Calculated properties

DFT (r2SCAN) gives α-Zr (P63/mmc) a lowest optical phonon at the zone centre (negative if imaginary) of 89.30 cm⁻¹.
DFT-PBEsol gives tetragonal lead(II) titanate a lowest optical phonon at the zone centre (negative if imaginary) of 87.06 cm⁻¹.